| compound | system | theory | remark | transition level above valence band of amorphous InGaZnO4 (+3/+2) [eV] |
|---|---|---|---|---|
| O vacancy with added S near the amorphous HfO2/amorphous InGaZnO4 interface | distance from interface 1 into the amorphous HfO2: 5.7 Å | DFT-r2SCAN | one site in one model; a metastable level in HSE06; the passivant doesn't stay bonded at the defect; the defect moves or rebonds away from this site; includes a wider rearrangement of the stack; its depth differs with its charge; the same calculation in HSE06 missed its lab check | 0.75 |